First-principles data

When Ga substituting for Si in TiMnRuSi (space group F-43m) (1 in 8) is calculated with PBEsol, the lattice parameter along the a axis is 5.853 angstrom, the mean dopant–neighbour distance over the 8 closest atoms is 2.568 angstrom and the relative change in volume per atom is 0.817 %.
We ran r²SCAN+rVV10 on Mg substituting for Bi (site 1 of 2) in GeBi4Te7 (space group P-3m1) (1 in 12) and found that its lattice parameter along the a axis is 4.337 angstrom, its c is 24.25 angstrom, its mean dopant–neighbour distance over the 6 closest atoms is 3.024 angstrom and its relative change in volume per atom is -1.447 %.
When I substituting for Se (site 3 of 5) in Ge8SSe7 (space group Pm) (1 in 14) is calculated with r²SCAN+rVV10, the lattice parameter along the a axis is 4.525 angstrom, the unit-cell parameter b is 7.545 angstrom, the c is 11.01 angstrom, the mean dopant–neighbour distance over the 3 closest atoms is 2.994 angstrom and the relative change in volume per atom is 0.608 %.
When a silver-for-rhodium substitution in BaRhIrSn2 (space group P4/nmm, #129) (25% Ag doping) is calculated with r2SCAN, the lattice parameter along the a axis is 4.714 angstrom, the c is 10.68 angstrom, the mean dopant–neighbour distance over the 4 closest atoms is 2.780 angstrom and the relative change in volume per atom is 1.738 %.